Calculated properties

C2MnMo3 in Pc, (111) face / r²SCAN / surface energy σ 2.62 J/m^2
BaLa$_{3}$O$_{3}$ in R3m, No. 160 / r²SCAN / formation energy per atom -2.48 eV per atom
Bi$_{2}$NiO$_{6}$ in P4$_{2}$/mnm, No. 136 / HSE / cell volume per atom 12.4 A^3/atom
KSrTiRuO$_{6}$ in F$\bar{4}$3m, No. 216 / r²SCAN / cell volume per atom 11.9 A^3/atom
Mn$_{3}$Ni$_{24}$Ge$_{4}$Sb in Pm$\bar{3}$m, No. 221, (111) slab / r²SCAN / surface energy σ 1.77 J/m^2
ZnSiO$_{3}$ in P6$_{3}$/mmc, No. 194 / r²SCAN / magnetization M 0.00 μB per atom
Mn$_{2}$Fe$_{2}$OsF$_{15}$ in Cc, No. 9 / r2SCAN+U / cell volume per atom 12.9 A^3/atom
Sr$_{2}$Y$_{2}$CP$_{2}$ in C2/m, No. 12 / r²SCAN (remark: the magnetic order is undecided) / maximum local magnetic moment 0.03 μ_B / magnetization 0.03 T / Fermi-level spin polarization magnitude 22 %
LiMgNbO$_{4}$ in P4$_{1}$22, No. 91 / G₀W₀@r2SCAN / offset of the lowest direct bandgap above the fundamental bandgap in one-shot GW before excitonic corrections 0.04 eV
W$_{6}$Ge in P2$_{1}$/m, No. 11 / r²SCAN / cell volume per atom 15.9 A^3/atom
Mn3Fe9O16 in P2 / HSE / calculated E$_{g}$ (direct) 1.50 eV / crystallographic density D$_{x}$ 5.06 g cm⁻³ / energy above the convex hull of competing phases 19 meV per atom
Ba$_{2}$Zn$_{3}$Se$_{5}$ in Cm, No. 8 / r²SCAN / magnetization M 0.00 μB per atom